| formula | symmetry | system | measured | method | remark | total (electronic + ionic) dielectric constant |
|---|---|---|---|---|---|---|
| trigonal BaSrZn2O2S2 | P3m1, #156 | - | - | r2SCAN+D3(BJ) | - | 10.6 |
| LuSc3S4F4 | I4mm | +0.75% biaxial strain in the (110) plane | - | GGA-PBEsol | doubtful | 21.7 |
| monoclinic Y2TeSeF2 | C2/m, #12 | ε_biax = +1% in the (010) plane, all other strains zero | - | GGA-PBEsol | doubtful | 21.7 |
| Na2AuBr | Fm-3m | - | - | GGA-PBEsol | doubtful | 14.9 |
| trigonal KTlS | P3m1, #156 | - | - | GGA-PBEsol | - | 9.9 |
| rock-salt AgBr | - | - | static permittivity = 13.1 (at 2 MHz) | GGA-PBEsol | - | 13.4 |
| tetragonal SrMg2H6 | P4/mmm, #123 | under an applied pressure of 4 GPa | - | GGA-PBEsol | - | 10.5 |
| tetragonal CuAl3N2S2 | P-4m2, #115 | - | - | GGA-PBEsol | doubtful | 10.0 |
| monoclinic Cd2SiO4 | C2/m, #12 | - | - | GGA-PBEsol | doubtful | 23.4 |
| monoclinic Mg6SSe2Te3 | Pm, #6 | ε_biax = +2.4% in the (100) plane, all other strains zero | - | GGA-PBEsol | - | 8.2 |
| Ba2Se3 | Cmc21 | - | - | r²SCAN | - | 21.3 |
| trigonal SrRhO6I | P312, #149 | - | - | r2SCAN+D3(BJ)-ATM | - | 8.9 |